Calculated properties

At the r2SCAN+U level, trigonal UV2O6 (P-31m) shows a capacity on filling it with H of 61 mAh/g and a largest strain on filling it with H of 5.5 %.